Calculated properties

monoclinic ZnWO4 (zinc tungstate) (P2/c, #13) / r2SCAN+rVV10 / volumetric mass density 8.00 g/cc / formation energy ΔEcp relative to the most competing phases -74 meV/atom / cohesive energy (E_coh) 5.76 eV atom⁻¹ [measured: density 7.8 g/cm³ (experimental density)]
monoclinic scandium selenide (Sc6Se5) (C2/m, #12) / r2SCAN meta-GGA / volumetric mass density 4.72 g/cc / formation energy ΔEcp relative to the most competing phases 58 meV/atom / cohesive energy (E_coh) 4.95 eV atom⁻¹ / Fermi-level density of states 0.57 per eV per atom
trigonal Hf3Mn8Al intermetallic (P3m1, #156) / r2SCAN meta-GGA / volumetric mass density 9.10 g/cc / formation energy ΔEcp relative to the most competing phases 35 meV/atom / cohesive energy (E_coh) 4.21 eV atom⁻¹ / Fermi-level density of states 0.62 per eV per atom
triclinic Te17Se12 (P1, #1) / r2SCAN+rVV10 / volumetric mass density 5.14 g/cc / formation energy ΔEcp relative to the most competing phases 124 meV/atom / cohesive energy (E_coh) 2.48 eV atom⁻¹